Calculated properties

## Si3≡C• dangling bond near the SiO2/4H-SiC polar-face interfaces, model 3, 0.8 Å into the 4H-SiC from interface 2, the C face, (000-1), of 4H-SiC against SiO2, total charge 0, reaction: C• + H2 → C-H + H
LC-ωPBE results
remark: one path at one site in one model; the same calculation in HSE06 missed its lab check
IS energy referenced to the separated reactants, neutral dangling bond and gas-phase H2: 0.86 eV
apparent reaction barrier measured from the isolated neutral dangling bond and gaseous H2: 0.98 eV
final-state energy, EFS, with the bare neutral dangling bond and H2 in the gas phase as the energy zero: 0.57 eV
reaction energy from isolated reactants to isolated products: 0.07 eV